Simulation summary

When Sb2SSeI2 in Pmn21 (+2.4% uniaxial strain along [010]) is calculated with PBE+D3(BJ), the first-shell S bond distance (max.) is 2.701 Å and the mean transverse strain ε_trans is -0.411 %. When MoReS4 in Pm (uniaxial [100] strain of +1%) is calculated with r²SCAN+D3(BJ), the first-shell S bond distance (max.) is 2.459 Å and the mean transverse strain ε_trans is -0.261 %. We ran LDA on FeNiS4 in P2/m (+0.5% uniaxial strain along [100]) and found that its first-shell S bond distance (max.) is 2.298 Å and its mean transverse strain ε_trans is -0.134 %. We ran GGA-PBEsol on Sn4S5Se3 in Cm (-3% biaxial strain in the (100) plane) and found that its first-shell S bond distance (max.) is 2.608 Å and its (100) out-of-plane strain is 2.524 %. We ran GGA-PBE on Na2Bi2S3Se in Imm2 (uniaxial [001] strain of -0.8%) and found that its first-shell S bond distance (max.) is 3.118 Å and its mean transverse strain ε_trans is 0.082 %. When Ta3S2 in Aem2 (-1.5% biaxial strain parallel to (100)) is calculated with GGA-PBE, the first-shell S bond distance (max.) is 2.553 Å and the (100) out-of-plane strain is 0.797 %. When Ge2SSe in P2_1/m (uniaxial [100] strain of -0.8%) is calculated with rev-vdW-DF2, the first-shell S bond distance (max.) is 2.495 Å and the mean transverse strain ε_trans is 0.210 %.